Ca$_2$Ir$_4$Ga$_3$Sn (P-4m2) | DFT (r2SCAN) | average partial charge on calcium by Bader partitioning 1.46 e | average partial charge on iridium by Bader partitioning -1.26 e | average partial charge on gallium by Bader partitioning 0.48 e | average partial charge on tin by Bader partitioning 0.69 e
Ba$_8$Au$_2$Si (Cm) | DFT (r2SCAN) | average partial charge on barium by Bader partitioning 0.74 e | average partial charge on gold by Bader partitioning -1.84 e | average partial charge on silicon by Bader partitioning -2.20 e
NbVIr$_2$Sn$_2$ (Pm) | DFT (r2SCAN) | average partial charge on niobium by Bader partitioning 1.40 e | average partial charge on vanadium by Bader partitioning 1.24 e | average partial charge on iridium by Bader partitioning -1.76 e | average partial charge on tin by Bader partitioning 0.44 e
CsEuTaS$_4$ (P2$_1$/m) | r²SCAN+rVV10 | average partial charge on cesium by Bader partitioning 0.84 e | average partial charge on europium by Bader partitioning 1.55 e | average partial charge on tantalum by Bader partitioning 2.01 e | average partial charge on sulfur by Bader partitioning -1.10 e
YAgSi (P-62m) | DFT (r2SCAN) | average partial charge on yttrium by Bader partitioning 1.67 e | average partial charge on silver by Bader partitioning -0.52 e | average partial charge on silicon by Bader partitioning -1.16 e
HfZr2In (P4/mmm) | DFT (r2SCAN) | average partial charge on hafnium by Bader partitioning 0.29 e | average partial charge on zirconium by Bader partitioning 0.56 e | average partial charge on indium by Bader partitioning -1.41 e
Ca$_2$Ni$_2$P (C2/c) | DFT (r2SCAN) | average partial charge on calcium by Bader partitioning 1.30 e | average partial charge on nickel by Bader partitioning -0.72 e | average partial charge on phosphorus by Bader partitioning -1.15 e
Rb$_2$InAlSe$_4$ (Fddd) | r²SCAN+rVV10 | average partial charge on rubidium by Bader partitioning 0.84 e | average partial charge on indium by Bader partitioning 1.05 e | average partial charge on aluminum by Bader partitioning 2.22 e | average partial charge on selenium by Bader partitioning -1.24 e